First-principles data

amorphous InGaZnO4 cooled from the melt at 270 K/ps, Zn atom (bonded to 4 O at 1.94 to 2.02 Å), non-defective cell, melt-quench realization 3 by LAK on r²SCAN geometries (remark: such values missed their lab check; a learned potential made the glass) => ⁶⁷Zn NQCC (C_Q) -8.2 MHz
amorphous In-Zn oxide (In:Zn = 2:1), Zn atom (bonded to 5 O; 3.93 Å from the defect) at interstitial H (charge -1; as H on metal; nearest metals In at 1.9 Å, In at 2.1 Å, In at 3.6 Å, In at 3.7 Å and In at 3.8 Å) by LAK on r²SCAN geometries (remark: such values missed their lab check; a learned potential made the glass; usually not the lowest form at this charge; the sign means little, as η is near 1) => ⁶⁷Zn NQCC (C_Q) -10.6 MHz
a-Ga-Zn-O (cation ratio Ga:Zn = 1:1), Zn atom (bonded to 4 O at 1.93 to 2.00 Å), non-defective cell, melt-quench realization 1 by r2SCAN (remark: such values missed their lab check; a learned potential made the glass; the sign means little, as η is near 1) => ⁶⁷Zn NQCC (C_Q) 7.3 MHz, quadrupolar asymmetry parameter ηQ 0.92
non-crystalline In–Ga–Zn oxide with [In]:[Ga]:[Zn] = 1:3:6, Zn atom (bonded to 4 O at 1.91 to 2.01 Å), non-defective cell, melt-quench realization 4 by HSE06 on r²SCAN geometries (remark: such values missed their lab check; a learned potential made the glass) => ⁶⁷Zn NQCC (C_Q) -19.5 MHz